Calculated properties

When a C atom (in a molecule with no bond to the surface; bonded to 2 C and S) of intact adsorbed PhSH on amorphous Al2O3 with 7.2 OH per nm² (coverage 0.90 per nm²) is calculated with HSE06 ΔSCF on r2SCAN+rVV10 geometries (remark: not checked against measurements; one small patch, and a learned potential made the glass; the surface is metastable, as it has a lower form), the core-level C 1s binding-energy shift (relative to C bonded to 2 C and S in gaseous PhSH) is -0.12 eV. We ran HSE06 ΔSCF on r2SCAN+rVV10 geometries on a C atom (in a molecule with no bond to the surface; bonded to 3 H and C) of intact adsorbed Si(nPr)(OMe)3 on amorphous SiO2 bearing 4.1 silicon-bound CH3 groups per square nanometer (adsorbed at an areal density of 0.69/nm²) (remark: not checked against measurements; one small patch, and a learned potential made the glass) and found that its core-level C 1s binding-energy shift (relative to C bonded to 3 H and C in gaseous Si(nPr)(OMe)3) is -0.98 eV. We ran HSE06 ΔSCF on r2SCAN+rVV10 geometries on a C atom (in C2H6Al; bonded to 3 H and Al; one of 2 alike) of reacted AlMe3 (split into C2H6AlCl (with Cl from the slab, with no bond to the surface) and CH3 (on Si)) on Cl/Si(100)-(2×1) (1 ML, one Cl per dimer atom) (adsorbed at an areal density of 0.85/nm²) (remark: not checked against measurements; other products may be lower) and found that its core-level C 1s binding-energy shift (relative to C bonded to 3 H and Al in gaseous AlMe3) is -0.58 eV. We ran r2SCAN ΔSCF on r2SCAN+rVV10 geometries on a C atom (bonded to H and 2 C, and to 2 Co of the surface) of intact adsorbed acetylacetone (enol) on bare Co(0001) (coverage 1.19 per nm²) (remark: not checked against measurements) and found that its core-level C 1s binding-energy shift (relative to C bonded to H and 2 C in gaseous Hacac, after adding the adsorbate-free surface's work function) is -0.61 eV, its initial-state part of the C 1s shift (relative to C bonded to H and 2 C in gaseous Hacac, after adding the adsorbate-free surface's work function) is 2.40 eV and its final-state (screening) part of the C 1s shift (relative to C bonded to H and 2 C in gaseous Hacac, after adding the adsorbate-free surface's work function) is -3.01 eV. When a C atom (bonded to H and 2 O, and to Ru of the surface) of intact adsorbed HCOOH on bare RuAl(110) (coverage 1.00 per nm²) is calculated with PBEsol ΔSCF on r2SCAN+rVV10 geometries (remark: not checked against measurements; at best metastable, as a reacted form is lower), the core-level C 1s binding-energy shift (relative to C bonded to H and 2 O in gaseous HCOOH, after adding the adsorbate-free surface's work function) is -4.10 eV. We ran RPBE ΔSCF on r2SCAN+rVV10 geometries on a C atom (bonded to H and 2 O) of intact adsorbed HCOOH on O-precovered Ru(0001) (0.25 ML, hcp sites, 2×2) (adsorbed at an areal density of 0.99/nm²) (remark: not checked against measurements) and found that its core-level C 1s binding-energy shift (relative to C bonded to H and 2 O in gaseous HCOOH, after adding the adsorbate-free surface's work function) is -3.14 eV. We ran HSE06 ΔSCF on r2SCAN geometries on interstitial B in 4H-SiC in P63mc (4H polytype, charge +3, atom: C with 1 B at 1.74 Å and 4 Si at 1.93 to 2.05 Å, 1.7 Å from the defect) (remark: such values missed their lab check) and found that its core-level C 1s binding-energy shift (relative to the same site in the perfect crystal) is 2.20 eV and its core-level C 1s binding-energy shift (relative to the mean over C's sites in the perfect crystal) is 2.23 eV. We ran PBEsol ΔSCF on r2SCAN+rVV10 geometries on a C atom (in C3H9HfNO; bonded to 3 H and N) of the adsorbed product of the step (O)2Hf(NEtMe)2* + H2O → (O)2Hf(NEtMe)(OH)* + HNEtMe (earlier: Hf(NEtMe)4 binds at O-H and loses NEtMe as HNEtMe, then the grafted group loses NEtMe as HNEtMe to another O-H) on (-111)-oriented monoclinic HfO2 after surface hydroxylation (2.3 × 10¹⁴ terminal and 2.3 × 10¹⁴ bridging OH groups/cm²) (adsorbed at an areal density of 0.76/nm²) (remark: not checked against measurements; the product may have lower forms) and found that its core-level C 1s binding-energy shift (relative to C bonded to 3 H and N in gaseous Hf(NEtMe)4) is -0.14 eV. When a C atom (in C2H6N; bonded to 3 H and N; one of 2 alike) of reacted Ta(NMe2)5 (split into C8H24N4Ta (on Co and Si) and C2H6N (on Si)) on clean CoSi2(111) with the surface stacking sequence Si/Co/Si (adsorbed at an areal density of 0.91/nm²) is calculated with PBEsol ΔSCF on r2SCAN+rVV10 geometries (remark: not checked against measurements; other products may be lower), the core-level C 1s binding-energy shift (relative to C bonded to 3 H and N in gaseous Ta(NMe2)5, after adding the adsorbate-free surface's work function) is -0.13 eV. We ran RPBE ΔSCF on r2SCAN+rVV10 geometries on a C atom (bonded to 3 H and N; C-N 1.45 Å; one of 2 alike) of intact adsorbed Ti(NMe2)4 on clean (110) surface of NiAl (adsorbed at an areal density of 1.08/nm²) (remark: not checked against measurements; the hole is probably overscreened in this small cell; a charge-transfer final state, so the main line may lie higher) and found that its core-level C 1s binding-energy shift (relative to C bonded to 3 H and N in gaseous Ti(NMe2)4, after adding the adsorbate-free surface's work function) is 0.18 eV. When a C atom (in C5H7O2; bonded to O and 2 C; one of 2 alike) of reacted acetylacetone (enol) (split into C5H7O2 (on Ga) and H (on N)) on bare GaN(10-10) (coverage 1.01 per nm²) is calculated with r2SCAN ΔSCF on r2SCAN+rVV10 geometries (remark: not checked against measurements; other products may be lower; less sure, as electrons probably drifted into a level that the hole pulls down), the core-level C 1s binding-energy shift (relative to C bonded to O and 2 C in gaseous Hacac, 1.31, 1.38 and 1.49 Å from its heavy neighbours) is -0.95 eV and the final-state (screening) part of the C 1s shift (relative to C bonded to O and 2 C in gaseous Hacac, 1.31, 1.38 and 1.49 Å from its heavy neighbours) is -1.66 eV. When a C atom (bonded to 2 H, C and Ga) of intact adsorbed GaEt3 on clean (100) surface of TiN (adsorbed at an areal density of 0.86/nm²) is calculated with r2SCAN ΔSCF on r2SCAN+rVV10 geometries (remark: not checked against measurements; the hole is probably overscreened in this small cell), the core-level C 1s binding-energy shift (relative to C bonded to 2 H, C and Ga in gaseous GaEt3, after adding the adsorbate-free surface's work function) is -1.98 eV and the final-state (screening) part of the C 1s shift (relative to C bonded to 2 H, C and Ga in gaseous GaEt3, after adding the adsorbate-free surface's work function) is -1.77 eV. When a C atom (bonded to 3 H and N; one of 6 alike) of intact adsorbed SiH(NMe2)3 on pristine NiSi(010) in the Pnma setting with b as the smallest lattice parameter (adsorbed at an areal density of 0.89/nm²) is calculated with r2SCAN ΔSCF on r2SCAN+rVV10 geometries (remark: not checked against measurements; the thin slab distorts; the surface is metastable, as it has a lower form; at best metastable, as a reacted form is lower; the hole is probably overscreened in this small cell; a charge-transfer final state, so the main line may lie higher), the core-level C 1s binding-energy shift (relative to C bonded to 3 H and N in gaseous SiH(NMe2)3, after adding the adsorbate-free surface's work function) is 0.29 eV and the final-state (screening) part of the C 1s shift (relative to C bonded to 3 H and N in gaseous SiH(NMe2)3, after adding the adsorbate-free surface's work function) is -1.18 eV. We ran PBEsol ΔSCF on r2SCAN+rVV10 geometries on a C atom (bonded to H and 2 N, and to 2 W of the surface) of intact adsorbed 1,2,4-triazole on uncovered (110) face of tungsten (adsorbed at an areal density of 0.88/nm²) (remark: not checked against measurements) and found that its core-level C 1s binding-energy shift (relative to C bonded to H and 2 N in gaseous triazole, 1.32 and 1.34 Å from its heavy neighbours, after adding the adsorbate-free surface's work function) is -1.75 eV. When a C atom (in CH3; bonded to 3 H, and to O of the surface) of reacted AlMeCl2 (split into AlCl2 (on Ir and O) and CH3 (on O)) on 0.25 ML O(fcc)/Ir(111)-(2×2) (adsorbed at an areal density of 0.98/nm²) is calculated with r2SCAN ΔSCF on r2SCAN+rVV10 geometries (remark: not checked against measurements; other products may be lower), the core-level C 1s binding-energy shift (relative to C bonded to 3 H and Al in gaseous AlMeCl2, after adding the adsorbate-free surface's work function) is 0.64 eV, the initial-state part of the C 1s shift (relative to C bonded to 3 H and Al in gaseous AlMeCl2, after adding the adsorbate-free surface's work function) is 2.35 eV and the final-state (screening) part of the C 1s shift (relative to C bonded to 3 H and Al in gaseous AlMeCl2, after adding the adsorbate-free surface's work function) is -1.71 eV. We ran r2SCAN ΔSCF on r2SCAN+rVV10 geometries on a C atom (in C4H12HfN2; bonded to 3 H and N; one of 4 alike) of the adsorbed product of the step N-H* + N-Hf(NMe2)3* → (N)2Hf(NMe2)2* + HNMe2 (earlier: Hf(NMe2)4 binds at N-H and loses NMe2 as HNMe2) on β-Si3N4(0001) with 6.0 NH2 and 6.0 NH per nm² (coverage 0.67 per nm²) (remark: not checked against measurements; the product may have lower forms) and found that its core-level C 1s binding-energy shift (relative to C bonded to 3 H and N in gaseous Hf(NMe2)4) is -1.22 eV, its initial-state part of the C 1s shift (relative to C bonded to 3 H and N in gaseous Hf(NMe2)4) is -0.43 eV and its final-state (screening) part of the C 1s shift (relative to C bonded to 3 H and N in gaseous Hf(NMe2)4) is -0.79 eV. When a C atom (bonded to H and C, and to 2 Rh of the surface; one of 2 alike) of intact adsorbed C2H2 on uncovered (111) face of rhodium (adsorbed at an areal density of 1.01/nm²) is calculated with r2SCAN ΔSCF on r2SCAN+rVV10 geometries (remark: not checked against measurements), the core-level C 1s binding-energy shift (relative to C bonded to H and C in gaseous C2H2, after adding the adsorbate-free surface's work function) is -2.76 eV, the initial-state part of the C 1s shift (relative to C bonded to H and C in gaseous C2H2, after adding the adsorbate-free surface's work function) is 1.62 eV and the final-state (screening) part of the C 1s shift (relative to C bonded to H and C in gaseous C2H2, after adding the adsorbate-free surface's work function) is -4.38 eV. We ran PBEsol ΔSCF on r2SCAN+rVV10 geometries on a C atom (in C6H18HfN3; bonded to 3 H and N; one of 6 alike) of the adsorbed product of the step O-H* + Hf(NMe2)4 → O-Hf(NMe2)3* + HNMe2 on GaAs(110) surface with every topmost Ga capped by one OH and every topmost As by one H (adsorbed at an areal density of 0.74/nm²) (remark: not checked against measurements; the surface is metastable, as it has a lower form; the product may have lower forms) and found that its core-level C 1s binding-energy shift (relative to C bonded to 3 H and N in gaseous Hf(NMe2)4) is -0.89 eV. When a C atom (bonded to 2 H and C, and to Al of the surface) of intact adsorbed C2H4 on bare AlN(10-10) (coverage 1.08 per nm²) is calculated with r2SCAN ΔSCF on r2SCAN+rVV10 geometries (remark: not checked against measurements), the core-level C 1s binding-energy shift (relative to C bonded to 2 H and C in gaseous C2H4) is -2.95 eV, the initial-state part of the C 1s shift (relative to C bonded to 2 H and C in gaseous C2H4) is -1.11 eV and the final-state (screening) part of the C 1s shift (relative to C bonded to 2 H and C in gaseous C2H4) is -1.84 eV. We ran HSE06 ΔSCF on a C atom (bonded to 1 O at 1.48 Å and 3 Si at 1.89 to 1.91 Å; 3.2 Å from the defect's centre; 0.8 Å into the 4H-SiC from the interface at the C face (000-1) of 4H-SiC) at a C dangling bond (backed by three Si) with added F (charge 0; at the interface at the C face (000-1) of 4H-SiC) in a stack of SiO2 on the polar planes of SiC (4H polytype, model 3) (remark: atoms' shifts narrowly missed their lab check; one small model of the interface) and found that its core-level C 1s binding-energy shift (relative to the mean line inside the 4H-SiC without the defect) is 1.71 eV. When the (O_C + O_C) complex in diamond (C) (charge +2, atom: C with 3 C at 1.51 to 1.53 Å and 1 O at 1.53 Å, 1.5 Å from the defect) is calculated with HSE06 ΔSCF on r2SCAN geometries (remark: such values missed their lab check), the core-level C 1s binding-energy shift (relative to the perfect crystal) is 3.60 eV. When the (C_As + H_i) complex in CuAu-I ordered GaInAs2 in P-4m2, no. 115 (In and Ga in alternate (001) planes (the real alloy is mostly random), charge 0, atom: C with 1 H at 1.11 Å, 1 Ga at 2.00 Å and 2 In at 2.22 to 2.23 Å, part of the defect) is calculated with HSE06 ΔSCF on r2SCAN geometries (remark: such values missed their lab check; one k-point can split like atoms by about 0.3 eV), the core-level C 1s binding-energy shift (relative to C on As's site at charge -1) is 0.06 eV. We ran PBEsol ΔSCF on r2SCAN+rVV10 geometries on a C atom (in C9H17HfN2; bonded to 3 H and N; one of 4 alike) of reacted HfCp(NMe2)3 (split into C9H17HfN2 (on Mo and O) and C2H6N (on Mo)) on Mo(110), with half a layer of O in threefold hollows (2×1) (coverage 0.89 per nm²) (remark: not checked against measurements; other products may be lower) and found that its core-level C 1s binding-energy shift (relative to C bonded to 3 H and N in gaseous HfCp(NMe2)3, after adding the adsorbate-free surface's work function) is -0.50 eV.